Calculated properties

crystal, system, functional, remark, XPS chemical shift ΔEb of the In 3d level relative to its mean in the defect-free film [eV]
amorphous InGaZnO4 (a-InGaZnO4), "In atom (neighbours O at 2.03, 2.09, 2.11, 2.22 and 2.26 Å; nearest metal Zn at 3.07 Å; 2.07 Å from the defect) at an O vacancy (charge +2; the missing O was bonded to 3 In; nearest metals In at 2.1 Å, In at 2.2 Å, In at 2.2 Å, Zn at 3.0 Å and In at 3.2 Å)", r²SCAN ΔSCF, "not checked against measurements; a learned potential made the glass; without the cell's charged background, about 0.2 eV higher per unit of positive charge", 0.27